{"formula": "Ba2CuNpS5", "sg": "Cmc21", "xc": "r²SCAN+rVV10", "energy of formation [eV/atom]": -1.79}
{"formula": "Mo2 Ta3 W3", "sg": "Immm", "xc": "r2SCAN meta-GGA", "energy of formation [eV/atom]": -0.12}
{"formula": "Ag1 Au3 Cu4", "sg": "I4/mmm", "xc": "r2SCAN meta-GGA", "energy of formation [eV/atom]": -0.02}
{"formula": "Br2 Ca1 Cl1 Rb1", "sg": "P4/mbm", "xc": "r²SCAN+rVV10", "energy of formation [eV/atom]": -2.34}
{"formula": "Ag3ZnGa3", "sg": "P63/m", "xc": "r2SCAN meta-GGA", "energy of formation [eV/atom]": 0.07}
{"formula": "La1 Ni2 Sn2", "sg": "P4/nmm", "xc": "r2SCAN meta-GGA", "energy of formation [eV/atom]": -0.57}
{"formula": "Cs3PtO2", "sg": "Pnnm", "xc": "r²SCAN+rVV10", "energy of formation [eV/atom]": -1.10}
{"formula": "Ca1 La2 Pd4 Sb3", "sg": "P-4m2", "xc": "r2SCAN meta-GGA", "energy of formation [eV/atom]": -1.00}
{"formula": "Bi1 Mn4 Se8", "sg": "R-3m", "xc": "r²SCAN+rVV10", "energy of formation [eV/atom]": -0.63}
{"formula": "Ge1 Hg2 S4", "sg": "I-42m", "xc": "r²SCAN+rVV10", "energy of formation [eV/atom]": -0.29}
{"formula": "N8 Ta1 Y3 Zr3", "sg": "R-3m", "xc": "r2SCAN meta-GGA", "energy of formation [eV/atom]": -1.82}
{"formula": "Hf4 Mn1 Zn3", "sg": "P4/mmm", "xc": "r2SCAN meta-GGA", "energy of formation [eV/atom]": -0.21}